Calculated properties

| Crystal | Case | Method | Longest C-H bond length within the adsorbate [Å] | Longest Al-O bond length within the adsorbate [Å] | C-O bond length within the adsorbate [Å] |
|---|---|---|---|---|---|
| Al(CH3CH(CH2)CH3)2(acac) adsorbed on the Al/Ru-terminated RuAl(110) surface | acac: acetylacetonate | rev-vdW-DF2 | 1.20 | 1.86 | 1.44 |